{"formula": "Zr3Pt3Sb4 (zirconium platinum antimonide)", "sg": "I-43d", "xc": "r2SCAN meta-GGA", "net magnetic moment μ [μB/atom]": 0.00}
{"formula": "NaThAgAs2 (sodium thorium silver arsenide)", "sg": "P-3m1", "xc": "HSEsol", "cell volume per atom [A^3/atom]": 23.8}
{"formula": "Na4MoO5 (sodium molybdenum oxide)", "sg": "P2_1/c", "case": "temperature: 300", "xc": "Boltzmann equation in PET-MAD, on a structure that the potential relaxed and DFT didn't", "average lattice thermal conductivity at 300 K from the Boltzmann transport equation with a machine-learned potential [W/m-K]": 1.83, "MLIP-BTE lattice thermal conductivity κL in the best-conducting direction at 300 K [W/m-K]": 1.98, "smallest principal value of the MLIP-based BTE lattice thermal conductivity tensor at 300 K [W/m-K]": 1.60, "ratio of maximum to minimum directional lattice thermal conductivity at 300 K from the Boltzmann transport equation with a machine learning interatomic potential": 1.23, "average lattice thermal conductivity without isotope scattering at 300 K from the Boltzmann transport equation with a machine-learned interatomic potential [W/m-K]": 1.84, "average fractional linewidth Γ/ω at T = 300 K from the phonon BTE with an ML potential [%]": 4.20}
{"formula": "Zr2AlN MAX phase", "case": "spin-orbit: if heavy", "xc": "r2SCAN meta-GGA", "r2SCAN resistivity of a square wire of width 8 nm at 300 K, including any spin-orbit correction [uOhm cm]": 37.7}